Simulation summary

cyclo[CH2CHCHCHCHCH] surface species on rhodium (100) by rev-vdW-DF2 (remark: this method missed its lab check) → E_form using CH4 gas and H2 gas as references 3.75 eV